When an O vacancy near the SiO2/Si(001) interface (model 2) (1.4 Å into the Si from interface 1, total charge 0, reaction: Si-Si + NH3 → Si-NH2 + H-Si) is calculated with r²SCAN+rVV10 (remark: one path at one site in one model; the bonds that change differ from those named; may include a change elsewhere in the stack; not checked against measurements), the Ea,fwd is 1.16 eV, the reverse energy barrier is 0.81 eV and the energy change of the reaction (products minus reactants) is 0.35 eV.

When regular O atom near the a-SiO2/a-InGaZnO4 interface (model 2) (3.4 Å into the amorphous InGaZnO4 from interface 2, total charge +1, reaction: O-H → H on another O, sought towards the channel's middle) is calculated with DFT (r2SCAN) (remark: one path at one site in one model; not checked against measurements), the Ea,fwd is 0.64 eV.

When a Si dangling bond bonded to two C atoms and one N atom near the interface between nitrided SiO2 and 4H-SiC(11-20) (0.6 Å into the 4H-SiC from interface 2, total charge 0, reaction: Si-H → bare Si + H in a nearby bond) is calculated with RPBE (remark: one path at one site in one model; the bonds that change differ from those named; the same calculation in HSE06 missed its lab check), the Ea,fwd is 2.96 eV, the reverse energy barrier is 0.41 eV and the energy change of the reaction (products minus reactants) is 2.54 eV.